r2SCAN on PBEsol geometries predicts that randomly distributed substitutional Ir on W sites in wolfram (W) in Im-3m, no. 229 (c = 12.0/100 per lattice site) has an approx. W share of PDOS(E_F) of 81 % and an approx. Ir share of PDOS(E_F) of 19 %. r2SCAN on PBEsol geometries gives randomly distributed substitutional N on Rh sites in rhodium monosilicide (RhSi) in Pnma, no. 62 (6.0 defects per 100 lattice sites, i.e. 12% of the Rh sublattice) (remark: many defects may have changed form on relaxing) an approx. Si share of PDOS(E_F) of 12 %, an approx. Rh share of PDOS(E_F) of 86 % and an approx. N share of PDOS(E_F) of 2 %. r2SCAN on PBEsol geometries gives randomly distributed substitutional Cl on Al sites in scandium trialuminide (Al3Sc) in Pm-3m, no. 221 (5.8 defects per 100 lattice sites, i.e. 8% of the Al sublattice) (remark: many defects may have changed form on relaxing) an approx. Sc share of PDOS(E_F) of 65 %, an approx. Al share of PDOS(E_F) of 30 % and an approx. Cl share of PDOS(E_F) of 5 %. r2SCAN on PBEsol geometries predicts that randomly distributed substitutional As on Rh sites in elemental rhodium (Rh) in Fm-3m, no. 225 (c = 12.0/100 per lattice site) has an approx. Rh share of PDOS(E_F) of 98 % and an approx. As share of PDOS(E_F) of 2 %.